DFT results

- wurtzite-type Al₀.₆₇Sc₀.₃₃N with yttrium substituted on 16.7% of the cation sites, (0001) film at -3% biaxial strain, one quasi-random Al24Sc16Y8N48 cell: r²SCAN+rVV10 mean Born effective charge of N (perpendicular to c) -2.90 e, mean Born effective charge of N (along c) -2.98 e
- wz-AlN:Zn,Mo with 6.25% Zn and 2.08% Mo as percentages of all cation sites, stress-free, one quasi-random Al44Zn3MoN48 cell: r²SCAN+rVV10 mean Born effective charge of N (perpendicular to c) -2.54 e, mean Born effective charge of N (along c) -2.71 e
- Si-doped wurtzite Al₀.₇₅Sc₀.₂₅N with Si on 6.25% of cation sites and charge-compensating vacancies on 2.08% of cation sites, (0001) film at +3% biaxial strain, one quasi-random Al32Sc12Si3N48 cell: r²SCAN+rVV10 mean Born effective charge of N (perpendicular to c) -2.70 e, mean Born effective charge of N (along c) -2.93 e
- wurtzite-type Al₀.₇₅Sc₀.₂₅N with boron substituted on 8.33% of the cation sites, (0001) film at -3% biaxial strain, one quasi-random Al32Sc12B4N48 cell: r²SCAN+rVV10 mean Born effective charge of N (perpendicular to c) -2.70 e, mean Born effective charge of N (along c) -2.85 e
- wz-GaN:Ca,Ta with 16.7% Ca and 8.33% Ta as percentages of all cation sites, stress-free, one quasi-random Ga36Ca8Ta4N48 cell: r²SCAN+rVV10 mean Born effective charge of N (perpendicular to c) -2.71 e, mean Born effective charge of N (along c) -2.82 e
- wz-GaN:Zn,Sn with 8.33% Zn and 8.33% Sn as percentages of all cation sites, stress-free, one quasi-random Ga40Zn4Sn4N48 cell: r²SCAN+rVV10 mean Born effective charge of N (perpendicular to c) -2.65 e, mean Born effective charge of N (along c) -2.79 e
- wz-AlN:Ca,Hf with 12.5% Ca and 12.5% Hf as percentages of all cation sites, stress-free, one quasi-random Al36Ca6Hf6N48 cell: r²SCAN+rVV10 mean Born effective charge of N (perpendicular to c) -2.66 e, mean Born effective charge of N (along c) -2.81 e
- wz-AlN:Sr,Si with 12.5% Sr and 12.5% Si as percentages of all cation sites, stress-free, one quasi-random Al36Sr6Si6N48 cell: r²SCAN+rVV10 mean Born effective charge of N (perpendicular to c) -2.62 e, mean Born effective charge of N (along c) -2.71 e
- wz-AlN:Ca,Si with 16.7% Ca and 16.7% Si as percentages of all cation sites, (0001) film at +3% biaxial strain, one quasi-random Al32Ca8Si8N48 cell: r²SCAN+rVV10 mean Born effective charge of N (perpendicular to c) -2.62 e, mean Born effective charge of N (along c) -2.72 e
- wz-AlN:Li,Si with 8.33% Li and 16.7% Si as percentages of all cation sites, stress-free, one quasi-random Al36Si8Li4N48 cell: r²SCAN+rVV10 mean Born effective charge of N (perpendicular to c) -2.51 e, mean Born effective charge of N (along c) -2.63 e
- wz-GaN:Mg,Ge with 16.7% Mg and 16.7% Ge as percentages of all cation sites, stress-free, one quasi-random Ga32Mg8Ge8N48 cell: r²SCAN+rVV10 mean Born effective charge of N (perpendicular to c) -2.59 e, mean Born effective charge of N (along c) -2.71 e
- wz-AlN:B,Gd with 4.17% B and 4.17% Gd as percentages of all cation sites, stress-free, one quasi-random Al44B2Gd2N48 cell: r²SCAN+rVV10 mean Born effective charge of N (perpendicular to c) -2.57 e, mean Born effective charge of N (along c) -2.71 e
- wurtzite-type Al₀.₇₅Sc₀.₂₅N with gallium substituted on 33.3% of the cation sites, stress-free, one quasi-random Al20Ga16Sc12N48 cell: r²SCAN+rVV10 mean Born effective charge of N (perpendicular to c) -2.73 e, mean Born effective charge of N (along c) -2.87 e
- Zr-doped wurtzite Al₀.₇₅Sc₀.₂₅N with Zr on 6.25% of cation sites and charge-compensating vacancies on 2.08% of cation sites, (0001) film at +1% biaxial strain, one quasi-random Al32Sc12Zr3N48 cell: r²SCAN+rVV10 mean Born effective charge of N (perpendicular to c) -2.76 e, mean Born effective charge of N (along c) -3.00 e
- wurtzite-type Al₀.₇₅Sc₀.₂₅N with gallium substituted on 16.7% of the cation sites, (0001) film at +2% biaxial strain, one quasi-random Al28Sc12Ga8N48 cell: r²SCAN+rVV10 mean Born effective charge of N (perpendicular to c) -2.72 e, mean Born effective charge of N (along c) -2.91 e
- wurtzite Al0.75Sc0.25N with Ge on 12.5% of the cation sites and compensating vacancies on 4.17% of the cation sites, stress-free, one quasi-random Al28Sc12Ge6N48 cell: r²SCAN+rVV10 mean Born effective charge of N (perpendicular to c) -2.69 e, mean Born effective charge of N (along c) -2.84 e
- Ge-doped wurtzite Al₀.₇₅Sc₀.₂₅N with Ge on 6.25% of cation sites and charge-compensating vacancies on 2.08% of cation sites, stress-free, one quasi-random Al32Sc12Ge3N48 cell: r²SCAN+rVV10 mean Born effective charge of N (perpendicular to c) -2.69 e, mean Born effective charge of N (along c) -2.85 e
- wz-AlN:Ca,Ti with 8.33% Ca and 8.33% Ti as percentages of all cation sites, (0001) film at 0% biaxial strain, one quasi-random Al40Ca4Ti4N48 cell: r²SCAN+rVV10 mean Born effective charge of N (perpendicular to c) -2.63 e, mean Born effective charge of N (along c) -2.80 e
- Zr-doped wurtzite Al₀.₇₅Sc₀.₂₅N with Zr on 18.8% of cation sites and charge-compensating vacancies on 6.25% of cation sites, stress-free, one quasi-random Al24Sc12Zr9N48 cell: r²SCAN+rVV10 mean Born effective charge of N (perpendicular to c) -2.90 e, mean Born effective charge of N (along c) -3.23 e
- wurtzite AlN with Zn on 33.3% of the cation sites and Ta on 16.7% of the cation sites, stress-free, one quasi-random Al24Zn16Ta8N48 cell: r²SCAN+rVV10 mean Born effective charge of N (perpendicular to c) -2.65 e, mean Born effective charge of N (along c) -2.90 e
- wz-GaN:Zn,Sn with 4.17% Zn and 4.17% Sn as percentages of all cation sites, stress-free, one quasi-random Ga44Zn2Sn2N48 cell: r²SCAN+rVV10 mean Born effective charge of N (perpendicular to c) -2.64 e, mean Born effective charge of N (along c) -2.78 e
- wurtzite AlN with Ca on 12.5% of the cation sites and Ge on 12.5% of the cation sites, stress-free, one quasi-random Al36Ca6Ge6N48 cell: r²SCAN+rVV10 mean Born effective charge of N (perpendicular to c) -2.58 e, mean Born effective charge of N (along c) -2.68 e
- wurtzite-type Al₀.₆₇Sc₀.₃₃N with yttrium substituted on 8.33% of the cation sites, (0001) film at +1% biaxial strain, one quasi-random Al28Sc16Y4N48 cell: r²SCAN+rVV10 mean Born effective charge of N (perpendicular to c) -2.82 e, mean Born effective charge of N (along c) -3.00 e
- wurtzite GaN with Mg on 16.7% of the cation sites and Nb on 8.33% of the cation sites, stress-free, one quasi-random Ga36Mg8Nb4N48 cell: r²SCAN+rVV10 mean Born effective charge of N (perpendicular to c) -2.66 e, mean Born effective charge of N (along c) -2.81 e